First-principles data

Calculations on hexagonal MgCu2 in P6/mmm, hexagonal (using the LaCu2 cell parameters) with rSCAN yield a density of states within about 0.2 eV of the Fermi level of 0.347 states/eV per atom and a mean Fermi velocity of 10.06 10⁵ m/s.
Calculations on Pd3AuInSn in P3m1 with RPBE yield a density of states within about 0.2 eV of the Fermi level of 0.424 states/eV per atom.
Calculations on TaSiGe2 in R3m with DFT-PBEsol yield a density of states within about 0.2 eV of the Fermi level of 0.653 states/eV per atom and a mean Fermi velocity of 2.895 10⁵ m/s.
Calculations on NbGeSiO6 in P2 with DFT-PBEsol yield a density of states within about 0.2 eV of the Fermi level of 0.251 states/eV per atom.
Calculations on La2RuAlO6 in P4/mmm (at 5 GPa) with DFT-PBEsol yield a density of states within about 0.2 eV of the Fermi level of 0.346 states/eV per atom, a spin polarisation near the Fermi level of -9.95 % and a largest spin moment on one atom of 0.199 μB.
Calculations on orthorhombic HfTaNb2C4 in Cmmm, orthorhombic (P = 4.5 GPa) with MS2 yield a density of states within about 0.2 eV of the Fermi level of 0.314 states/eV per atom.
With revPBE, we obtain for monoclinic Ni3Cu5 in P2/m, monoclinic ((010) in-plane biaxial strain of +1.5%) (remark: doubtful) a density of states within about 0.2 eV of the Fermi level of 0.923 states/eV per atom.
With DFT-PBE, we obtain for orthorhombic Ta2IrCo5 in Amm2, orthorhombic a density of states within about 0.2 eV of the Fermi level of 0.854 states/eV per atom.
With DFT-r2SCAN, we obtain for tetragonal Ba2AuGaO4 in P4/mmm, tetragonal a density of states within about 0.2 eV of the Fermi level of 0.143 states/eV per atom.
Calculations on orthorhombic TaMo in Cmmm, orthorhombic with DFT-PBEsol yield a density of states within about 0.2 eV of the Fermi level of 0.723 states/eV per atom and a mean Fermi velocity of 6.517 10⁵ m/s.
With DFT (LDA), we obtain for orthorhombic VNbTa2Si2 in Amm2, orthorhombic (P = 6 GPa) a density of states within about 0.2 eV of the Fermi level of 0.507 states/eV per atom.
Calculations on Mn4S2TeSe in P-6m2 with DFT-PBE (remark: not the ground state) yield a density of states within about 0.2 eV of the Fermi level of 0.755 states/eV per atom, a spin polarisation near the Fermi level of -0.02 % and a largest spin moment on one atom of 3.564 μB.
With DFT-PBEsol, we obtain for L12 NbZn3 in Pm-3m a density of states within about 0.2 eV of the Fermi level of 0.340 states/eV per atom, a mean Fermi velocity of 5.563 10⁵ m/s, a shear modulus (Hill average) of 81.16 GPa, a Young's modulus (Hill average) of 204.1 GPa, an elastic constant C11 of 218.3 GPa and an elastic constant C12 of 100.8 GPa.
With DFT-PBEsol, we obtain for δ-niobium(III) nitride a density of states within about 0.2 eV of the Fermi level of 0.479 states/eV per atom, a mean Fermi velocity of 8.445 10⁵ m/s and an energy relative to the wurtzite structure of -284.6 meV/atom.
Calculations on LaFeSi in P4/nmm with DFT-PBEsol yield a density of states within about 0.2 eV of the Fermi level of 0.889 states/eV per atom.
Calculations on cubic aluminium in Ia-3d, cubic with PBE+D3(BJ) yield a density of states within about 0.2 eV of the Fermi level of 0.733 states/eV per atom.
Calculations on Co6GaAl in P4/mmm (at 1.5 GPa) with DFT-PBEsol yield a density of states within about 0.2 eV of the Fermi level of 1.580 states/eV per atom, a spin polarisation near the Fermi level of -79.66 % and a largest spin moment on one atom of 1.333 μB.
With DFT-PBE, we obtain for orthorhombic indium monoantimonide in Pmmn, orthorhombic ((100) in-plane biaxial strain of +0.5%) a density of states within about 0.2 eV of the Fermi level of 0.630 states/eV per atom, a mean Fermi velocity of 7.892 10⁵ m/s, an energy relative to the unstrained cell of 0.410 meV/atom and a mean in-plane stress, positive in tension of 0.243 GPa.
Calculations on tetragonal nickel sulphide in P4/nmm, tetragonal (P = 2 GPa) with DFT-PBEsol (remark: doubtful) yield a density of states within about 0.2 eV of the Fermi level of 1.058 states/eV per atom.
Calculations on hexagonal TiReS2Se2 in P-6m2, hexagonal ((0001) in-plane biaxial strain of -2.25%) with LAK yield a density of states within about 0.2 eV of the Fermi level of 0.477 states/eV per atom and a spin polarisation near the Fermi level of 94.50 %.
With PBE+rVV10L, we obtain for orthorhombic AgCuAu2Sn2 in Immm, orthorhombic ([001] axis strained by +1.5%, remaining dimensions unchanged) a density of states within about 0.2 eV of the Fermi level of 0.365 states/eV per atom.
With rev-vdW-DF2, we obtain for TiPtS2Se2 in P-3m1 a density of states within about 0.2 eV of the Fermi level of 0.188 states/eV per atom.
With DFT-r2SCAN, we obtain for LuNi2B2C in I4/mmm (+3.6% biaxial strain in the (110) plane) a density of states within about 0.2 eV of the Fermi level of 0.472 states/eV per atom.
With DFT-PBE, we obtain for cubic Ta2MoOs in Fm-3m, cubic a density of states within about 0.2 eV of the Fermi level of 0.270 states/eV per atom, a mean Fermi velocity of 5.227 10⁵ m/s, a shear modulus (Hill average) of 134.6 GPa, a Young's modulus (Hill average) of 345.5 GPa, an elastic constant C11 of 497.3 GPa and an elastic constant C12 of 150.7 GPa.